PBEsol run on γ-nickel, (110) face, 3.7 Å thick film finished: net magnetization = 0.78 μ_B/atom
PBEsol run on IrCo2NiSi4 in Pm, Fe substituting for Co (site 1 of 2), 1 in 8 finished: substitutional energy = 0.22 eV